monoclinic Sr₂BaPbS₄ in P2/m by PET-OMAD-S (machine-learned potential) → arithmetic mean of the Voigt and Reuss shear moduli 28.04 GPa, Young's modulus (Voigt–Reuss–Hill average) 70.81 GPa, Poisson's ratio (Hill) 0.263, longitudinal sound speed in the polycrystalline material 4.243 km s⁻¹, polycrystalline transverse sound velocity 2.407 km s⁻¹, θD^el 263.1 K
monoclinic Sr₂WO₅ in C2/c by LDA → arithmetic mean of the Voigt and Reuss shear moduli 59.94 GPa, Young's modulus (Voigt–Reuss–Hill average) 152.9 GPa, Poisson's ratio (Hill) 0.275, longitudinal sound speed in the polycrystalline material 5.457 km s⁻¹, polycrystalline transverse sound velocity 3.039 km s⁻¹, θD^el 417.6 K
Ta2Cr in P4/nmm by PET-OMat-S (machine-learned potential) → arithmetic mean of the Voigt and Reuss shear moduli 34.84 GPa, Young's modulus (Voigt–Reuss–Hill average) 98.72 GPa, C11 265.1 GPa, C12 174.7 GPa, C13 169.4 GPa, C33 230.2 GPa
trigonal SeAs₂O₆F₂ in P3̄ by SevenNet-l3i5+D3(BJ) (machine-learned potential) → arithmetic mean of the Voigt and Reuss shear moduli 18.60 GPa, Young's modulus (Voigt–Reuss–Hill average) 45.31 GPa, C11 69.95 GPa, C12 15.46 GPa, C13 13.73 GPa, C33 31.90 GPa